CaO6Ru2Sr (space group I-42m) by DFT (PBEsol) (remark: doubtful: the cell and its end members may not have kept one structure) => energy of mixing from SrRuO3 and CaRuO3 in the I4/mcm structure 3.573 meV/atom